First-principles data

| Crystal | Symmetry | Case | Functional | Remark | Result |
|---|---|---|---|---|---|
| α-quartz SiO2 | - | vacancy–fluorine defect pair (VO–FO), total magnetic moment 1 μB for q = +2 and 0 μB for q = +1, metastable configuration at q = +1 | HSE06 | one charge is never the lowest (negative U); the pair isn't bound at some charges; such energies were too low in their lab check | vertical luminescence energy for conduction-band electron capture, initial defect charge +2 3.51 eV; vertical optical transition energy for electron ionization at q = +1 7.05 eV; vertical emission energy for recombination of a valence band hole with the defect in charge state +1 0.77 eV; vertical hole photoionization energy of the defect in charge state +2 4.32 eV |
| baddeleyite-type HfO2 | - | tantalum–tin defect pair (TaHf–SnHf), charge 0, spin 1/2, about C1 symmetry, nucleus: O with 1 Ta at 2.10 Å, 2 Hf at 2.14 to 2.23 Å and 1 Sn at 2.41 Å, 2.41 Å from the atom with the most spin | r²SCAN on HSE06 geometries | this charge is never the stable one; in a test radical the isotropic part was over 25% off the all-electron value | isotropic hyperfine parameter a for ¹⁷O -44.9 MHz; A_dip(¹⁷O) (A∥ = A_iso + 2A_dip) -3.71 MHz |
| wurtzite GaN | P63mc | interstitial Mo, charge +2, spin 1, about Cs symmetry, nucleus: Ga with 3 N at 1.81 to 2.07 Å, 1 Mo at 2.31 Å and 1 Ga at 2.73 Å, 2.31 Å from the atom with the most spin | DD-PBE0 on HSE06 geometries | the isotropic part lacks core polarization | isotropic hf interaction constant a of ⁶⁹Ga -109 MHz; anisotropic part (A∥ − a_iso)/2 of the ⁶⁹Ga hyperfine interaction -1.35 MHz |
| amorphous oxide with a metal composition of In:Ga:Zn = 5:1:6 | - | O atom (bonded to 2 In and 2 Zn at 1.97 to 2.19 Å), defect-free quenched configuration #6 | r2SCAN | such values missed their lab check; a learned potential made the glass; the sign means little, as η is near 1 | ¹⁷O C_Q -2.50 MHz; asymmetry parameter η of the electric field gradient tensor 0.94 |
| 4H-SiC | - | phosphorus–fluorine defect pair (PC–FC), 4H polytype, charge state +1, S = 1/2, both on quasi-cubic C sites, approximately C1 symmetry | HSE06 | - | total spin population on the C atoms 0.25 electrons; total spin population on the F atoms 0.06 electrons; total spin population on the P atoms 0.02 electrons; total spin population on the Si atoms 0.67 electrons |